DFT results

We ran r²SCAN on orthorhombic TaV2C (tantalum vanadium carbide) (Cmcm, no. 63) and found that its calculated density is 10.39 g/cm^3, its decomposition energy (negative if stable) is 56 meV/atom, its cohesive energy is 6.67 eV per atom and its DOS(E_F) is 0.36 per eV per atom.

We ran r²SCAN on a neutral Zn-site vacancy (V_Zn) in tetragonal AgZn2InTe4 (silver zinc indium telluride) (I-42m, no. 121) and found that its change in total supercell magnetisation on introducing a vacancy is 0.00 μB.

When hexagonal Mg2PbN (magnesium lead nitride) (P6_3/mmc, no. 194) is calculated with r²SCAN, the E_form is -0.56 eV per atom.

When triclinic PbMo2O11Se2 (P-1, no. 2) is calculated with HSE06, the calculated minimum direct energy gap is 3.80 eV, the calculated electronic band gap E_g with SOC included is 3.67 eV, the calculated density is 4.71 g/cm^3 and the decomposition energy (negative if stable) is -11 meV/atom.

When MgGeBr4 (R-3m) is calculated with r2SCAN+rVV10, the V/N is 27.8 Å³/atom.

When triclinic Cu3MnI6O18 (P-1, no. 2) is calculated with r²SCAN, the modulus of rigidity (G) is 21 GPa and the elastic modulus (E) is 51 GPa.

We ran r²SCAN on cubic intermetallic Ho3Ni6Ga2 (Im-3m, no. 229) and found that its lowest antisite pair formation energy is 1.06 eV.

We ran r2SCAN+rVV10 on orthorhombic Ag2GeS3 (Cmc2_1, no. 36) and found that its calculated density is 4.85 g/cm^3, its decomposition energy (negative if stable) is 13 meV/atom and its cohesive energy is 3.55 eV per atom. Experimentally, it has a density of 4.82 g/cm³ (orthorhombic, experimental).

We ran r²SCAN on a dilute Cu impurity in monoclinic ScHf5N4 (scandium hafnium nitride) (C2/m, no. 12) and found that its solution energy of Cu relative to its pure element is 2.25 eV, its enthalpy of dissolution per Cu atom at saturation is 2.79 eV, its relaxation volume of the Cu solute is 13.2 Å3 and its solution enthalpy difference (at saturation minus from the element) is 0.54 eV.

When a neutral Te-site vacancy (V_Te) in defect chalcopyrite In2HgTe4 (Te-rich regime) is calculated with r2SCAN+rVV10, the E_f is 1.80 eV.

We ran r²SCAN on rhombohedral Y5Ti3N8 (yttrium titanium nitride) (R-3m, no. 166) and found that its bulk modulus K is 204 GPa.

When the (11-23) face of rhombohedral intermetallic Nb7Rh6 (R-3m, no. 166) is calculated with r²SCAN, the surface energy per unit area is 2.50 J/m^2.

When the (100) face of triclinic intermetallic LiSr3Pd (P-1, no. 2) is calculated with r²SCAN, the surface energy per unit area is 0.37 J/m^2.

We ran r²SCAN on orthorhombic strontium stannate (Pnma, no. 62) and found that its E_form is -2.48 eV per atom.

When the (10-1) face of monoclinic intermetallic K2AuHg (P2_1/m, no. 11) is calculated with the study of adsorption in HSE06 (starting from r2SCAN's structures), the hydrogen adsorption energy calculated with the HSE06 hybrid functional is 0.19 eV.

When HoCu11Si (C2/m) is calculated with r²SCAN, the V/N is 12.8 Å³/atom.